compound & case & theory & remark & result \\
\hline
an NbOI2-type monolayer of TaOBr2 & relaxed from a polar start & r2SCAN+rVV10 & not checked against measurements; it has no polar well & Ta-O bond length (6-coordinated Ta) 1.92 Å; minimum Ta–Br distance for 6-fold coordinated Ta 2.58 Å; longest Ta–Br bond distance at the 6-coordinate Ta site 2.67 Å \\
post-reaction complex for the gas-phase ligand metathesis Ta(CH₃O)₅ + Zn(C₂H₅)₂ → Ta(C₂H₅)(CH₃O)₄ + Zn(C₂H₅)(CH₃O) & singlet state & ωB97X-D3(BJ) & - & Ta–O distance (bond broken in the reaction) 2.12 Å; tantalum-oxygen bond order from Mayer analysis for the bond that the reaction breaks 0.61; Zn–C distance (bond broken in the reaction) 4.34 Å; zinc-carbon bond order from Mayer analysis for the bond that the reaction breaks 0.00; Ta–C distance (bond formed in the reaction) 2.20 Å; Ta-C Mayer bond order (bond formed by the reaction) 1.01 \\